Simulation summary

Formula, Space group, Functional, Remark, Result
SnWSe5, "P63mc, No. 186", r2SCAN+rVV10, -, V/N 25.4 A^3/atom
NaCoAs, "P4/nmm, No. 129", DFT (r2SCAN), the magnetic order is undecided, net spin moment 0.00 μB/atom